Computed values

- Nb9Ni4Ga (space group I4/mcm): GGA-PBE max. atomic spin moment m_s 0.000 μB
- Ba4Fe2O7 (space group P21/c): PBE+U max. atomic spin moment m_s 4.140 μB
- Fe2SbO5 (space group I41/amd): GGA-PBE max. atomic spin moment m_s 3.516 μB
- Sr3Mn2WO9 (space group P63mc): PBE+U max. atomic spin moment m_s 4.360 μB